DFT results

- B₂PSb (I4̄2d, #122): PBEsol cell volume per atom 14 A^3/atom